DFT results

r2SCAN gives RbTiSbO4 (P21/m) an electron density-of-states effective mass of 3.2 m₀, a 300 K effective density of conduction-band states N_C of 1.4e+20 cm^-3, an E_CB2 − E_CB1 of 0.56 eV, a hole mass of 1.9 m₀, a m_dh* of 2.3 m₀ and an effective DOS N_v (T = 300 K) of 8.6e+19 cm^-3.

r2SCAN gives CrOS6Y4 (#31) an electron effective mass along the c axis of 2.2 m₀, a m_e* along a of 5.4 m₀ and an effective electron mass in the b direction of 26 m₀.

r2SCAN gives Ga4GdNi (#63) a volume of 17.0 Å^3/atom.

r²SCAN + SOC gives OS2Sb2 (#12) a VB spin splitting of 0.00 meV, a linear spin-splitting coefficient for holes of 0.00 eV Å, a conduction-electron spin splitting of 0.00 meV and a spin-splitting parameter α of the conduction band of 0.00 eV Å.

r2SCAN gives ThSn2 (Cmcm) a wavelength of the dip in reflectivity of 440 nm and a reflectivity at the dip of 48 %.

r²SCAN+rVV10 shifted to the HSE06 gap predicts that Cl6PbPmRb (#163) has a n_o(589 nm) of 1.80 and a n_c(589 nm) of 1.75.

r2SCAN gives PdPtZn3 (Cmcm) an average Bader volume per Pd atom of 16.5 Å^3, an average Bader volume per Pt atom of 19.6 Å^3 and an average Bader volume per Zn atom of 11.3 Å^3.

r2SCAN predicts that HfO6SnSr2 (#14) has an average Bader volume per Sr atom of 16.2 Å^3, an average Bader volume per Hf atom of 9.7 Å^3, an average Bader volume per Sn atom of 9.6 Å^3 and an average Bader volume per O atom of 13.8 Å^3.

r²SCAN+rVV10 gives C10H8N2S2 (#14) an E(VB) − E(VB−1) of 0.00 eV.

r²SCAN+rVV10 shifted to the HSE06 gap predicts that CuS2SrTeY (#63) has a refractive index for 589 nm light polarised parallel to the a-axis of 2.73, an index of refraction for b-polarized light (589 nm) of 2.65 and a n_c(589 nm) of 2.79.

r²SCAN+U gives AsCdNi2O6 (#1) a calculated energy band gap of 0.76 eV.

r²SCAN+U gives F6FrNiTl (#74) a hole effective mass along a of 1.9 m₀.

r²SCAN+rVV10 gives C10H12MnN2O6 (#15) a shear modulus μ of 11.8 GPa, a Young's modulus of 30.7 GPa, a Poisson's coefficient ν of 0.30, a mass density of 2.02 g/cm³, a bulk modulus of elasticity of 18.9 GPa and a universal elastic anisotropy index of 7.1.

r²SCAN+U+rVV10 shifted to the HSE06 gap predicts that Br4CoCu2 (#121) has a n_o(589 nm) of 2.16 and a n_c(589 nm) of 2.24.

r²SCAN+rVV10 predicts that C15H15NSe2 (#2) has an electron effective mass m* of 3.00 m₀.

r²SCAN+rVV10 gives CaSeO4·2H2O (C2/c) a Ca-site V_zz of 2.27 ×10²¹ V/m², an EFG asymmetry (Ca) of 0.38, a Ca quadrupolar coupling constant C_Q (absolute value) of 2.24 MHz, a highest zero-field quadrupole resonance frequency of the Ca nuclei of 0.472 MHz, a Se-site V_zz of 0.53 ×10²¹ V/m² and an EFG asymmetry (Se) of 0.09.

r²SCAN+rVV10 predicts that Ba2BrSn (#12) has a Fermi-level DOS including spin-orbit effects of 0.08 per eV per atom.

HSE06 predicts that TlMnScF6 (P312) has a calculated energy band gap of 5.41 eV.

r2SCAN gives CdCr4CuSe8 (#216) a Cu 3d orbital occupancy per atom of 9.7, a band center ε_3d − E_F of occupied Cu states of -1.88 eV, a Cd 4d orbital occupancy per atom of 10, a band center ε_4d − E_F of occupied Cd states of -8.59 eV, a Cr 3d orbital occupancy per atom of 4.7 and a band center ε_3d − E_F of occupied Cr states of -2.09 eV.

r2SCAN gives AuCd2HgO4 (#12) a magnetic moment of 0.00 Bohr magnetons per atom.

r2SCAN predicts that NiIrTe6 (R-3) has a spectral extent of optical hyperbolicity of 0.00 eV and a mean imaginary dielectric constant ε₂ due to interband transitions at wavelengths of 800 to 2500 nm of 52.

r2SCAN predicts that HfZr6Ti2 (P6/mmm) has a real part of the dielectric constant at a wavelength of 633 nm of 4.9 and an ε″(633 nm) of 25.

r2SCAN gives Fe2GeMn2SiTi2 (#115) a resistivity–mean free path product along the worst axis of 18.6 ×10⁻¹⁶ Ω m² and a current spin polarization of 16 %.

r²SCAN+rVV10 predicts that Ba5Cu2S6 (#55) has a heat of formation of -1.84 eV atom⁻¹.